Simulation summary

HSE06 gives Al3 Mo4 Ti1 (space group I4/mmm) (on the lattice of TiCu4Al3) (remark: doubtful: it relaxed to a cell whose proportions differ from the given one's by over 8%) a calculated Eg of 0.00 eV.
LDA gives BaIn2 (space group Imma) a calculated Eg of 0.00 eV.
optB88-vdW gives Al3 As1 Ga1 P3 (space group Pmm2) a calculated Eg of 1.60 eV.
HISS gives Ag1 Cu1 Se4 Si1 Zn1 (space group I-4) a calculated Eg of 2.50 eV.